Task: estimate the r2SCAN result for an extra Ir atom in organosilicate glass (SiCOH) with one methyl group to each Si (Fermi level at mid-gap) (remark: not checked against measurements; the glass is a bond-switching model).
Answer: ground-state charge state 0.00 e

Q: What does r2SCAN on HSE06 geometries give for the Mn_Ga–Sc_Ga center in GaN (gallium nitride) (charge +2, spin 1, about Cs symmetry, nucleus: Ga with 4 N at 1.92 to 2.04 Å, 3.18 Å from the atom with the most spin, mean of 2 alike)?
A: The ⁶⁹Ga quadrupole coupling constant is 30.2 MHz and the net spin within the atom's Voronoi cell is 0.009 electrons.

Q: What does r2SCAN give for the W_In–O_i center in bixbyite indium oxide (charge +1, C1 symmetry, local vibrational mode: the 5th highest of 5, mostly of atoms other than the defect's O) (remark: may lie within the host's longitudinal optical band)?
A: The mode kinetic energy fraction on O at 2.51 Å from the defect's O is 0.23, the kinetic energy fraction of the mode localized on an O atom near the defect is 0.19, the kinetic energy distribution (KED) fraction for the O atom in the defect is 0.08, the mode kinetic energy fraction on O at 2.31 Å from the defect's O is 0.07 and the mode kinetic energy fraction on O at 2.59 Å from the defect's O is 0.02.

Q: What does rev-vdW-DF2 give for the reaction Cu(cod)* → Cu(cyclo[CH2CH2CHCHCH2CHCHCH])* + H* on Al/Cu-terminated η2-CuAl(001) (axes b < c < a) (cod: 1,5-cyclooctadiene) (remark: this method puts whole depositions too far uphill)?
A: The reaction energy relative to isolated adsorbed species, without coadsorbate interactions is 0.46 eV.

Task: estimate the r2SCAN molecular dynamics result for the P primary knock-on atom (PKA) in InP (indium phosphide) (F-43m) (struck atom coordinated to 4 In, 144 atoms per cell, 0 K, momentum transfer along [-0.08 -1 -0.75], 33° off the direction to a bonded atom, P lying 4.1 Å downrange at a lateral offset of 0.7 Å) (remark: not checked against measurements).
Answer: stored energy of the relaxed damage for a recoil energy of 15.7 eV 3.79 eV and stored energy of the relaxed damage for a recoil energy of 17.2 eV 5.82 eV

Q: What does LAK on r2SCAN geometries give for a Zn atom (bonded to 3 O; to 4 O without the defect; 1.88 Å from the defect) at an O vacancy (charge 0; the missing O was bonded to 1 Ga and 3 Zn; nearest metals Zn at 1.5 Å, Zn at 1.6 Å, Zn at 1.9 Å, Ga at 1.9 Å and Zn at 3.7 Å) in amorphous oxide of Ga and Zn in the atomic ratio 1:1 (remark: such values missed their lab check; a learned potential made the glass)?
A: The electric quadrupole interaction constant C_Q(⁶⁷Zn) is -23.0 MHz.

Task: estimate the ωB97M-V/SMD//B3LYP-D4 result for aqueous-phase scission of the tin–oxygen bond in Sn(OH)3-OSn(OH)3 (a molecular model for SnO2) by the HF2⁻ ion (3 added explicit waters, c(etchant) = 1 mol/L, via initial addition of the new group to the metal) (remark: this method missed its lab check; the metal has fewer neighbors than in many solids, so may react far more easily than its film; the metal may hold too few waters; ωB97M-V's barriers on metals are below measured ones; forms with a further bridge, which can be much lower, were left out).
Answer: gas-phase electronic component of the free-energy barrier at 25 °C 3.8 kJ/mol, contribution of implicit solvation to the free energy of activation at 25 °C 51.5 kJ/mol, zero-point energy contribution to the Gibbs free energy of activation at 25 °C 0.1 kJ/mol, thermal enthalpy term in the activation free energy at 25 °C 0.4 kJ/mol and ΔG‡ − ΔH‡ at 25 °C (entropic term, −TΔS‡) -1.9 kJ/mol

Task: estimate the PBEsol on HSE06 geometries result for the Ca_Al–V_O center in sapphire (alumina) (charge 0, spin 1/2, about C1 symmetry, nucleus: O with 4 Al at 1.87 to 1.98 Å, 3.28 Å from the atom with the most spin).
Answer: ¹⁷O A_iso -36.9 MHz, ¹⁷O anisotropic hfi parameter (A∥ − a)/2 -6.24 MHz, ¹⁷O nuclear quadrupole coupling e²Qq/h 2.10 MHz and net spin within the atom's Voronoi cell 0.056 electrons

Q: What does HISS + transition-state theory with r2SCAN prefactors give for H interstitial in 2:2:1 (In:Ga:Zn) amorphous In-Ga-Zn oxide (number of atoms: 168, sample index: 4) (remark: a learned potential made the glass; the activation energy is too high, to judge by measurements)?
A: The log10 D_eff [cm²/s] (T = 100 °C, E_F = CBM, trapping at q = -1) is -23.6 and the log10 D_eff [cm²/s] (T = 200 °C, E_F = CBM, trapping at q = -1) is -19.1.

Q: What does DD-r2SCAN give for the Al_Si–Si_C center in 4H-silicon carbide (P6_3mc) (global-minimum configuration found for each charge state) (remark: the pair may not be bound; not checked against measurements)?
A: The relaxation volume ΔV_rel of the -1 charge state, Fermi energy at the valence band edge is 18.7 Å³, the ΔV_rel (q = -1, E_F = E_C) is 18.3 Å³, the linear strain dependence of the formation energy under in-plane biaxial tension on (001), defect charge -1, Fermi level pinned at the valence band edge is -500 meV/% and the formation energy change per unit tensile strain under [100] uniaxial stress, q = -1, E_F at the valence band maximum is -200 meV/%.

Task: estimate the r2SCAN+rVV10 result for the etch step (*N)2Si(OH)2 + H2O(g) + H2O(g) → (*N)Si(OH)3 + *NH + H2O(g) (H2O breaking the Si-N back bond, with a second H2O as the proton's relay; once the site has reacted with 1 H2O) on amorphous Si3N4 with 4.3 NH2 and 4.3 NH per nm² (at the Si that starts bonded to O at 1.63, O at 1.66, N at 1.75 and N at 1.79 Å, whose 1.75 Å bond breaks, 1.16 nm² cell) (remark: not checked against measurements; a better way to the gas may need less; its edge-sharing tetrahedra may be unusually reactive; one patch of a glass that a learned potential made; one site of one small amorphous model; the surface is metastable, as it has a lower form).
Answer: desorption energy E_des of the volatile product 0.37 eV

Q: What does r2SCAN ΔSCF on r2SCAN+rVV10 geometries give for a C atom (in C3MnO3; bonded to O and Mn; one of 3 alike) of the adsorbed product of the step O-H* + Mn(MeCp)(CO)3 → O-Mn(CO)3* + MeCpH on (101) face of alpha-cristobalite SiO2 carrying 4.9 hydroxyls per square nanometre as single silanols (θ = 0.61 nm⁻²) (remark: not checked against measurements; the product may have lower forms; less sure, as electrons probably drifted into a level that the hole pulls down)?
A: The core-level C 1s binding-energy shift (relative to C bonded to O and Mn in gaseous Mn(MeCp)(CO)3) is 0.24 eV and the final-state (screening) part of the C 1s shift (relative to C bonded to O and Mn in gaseous Mn(MeCp)(CO)3) is -0.44 eV.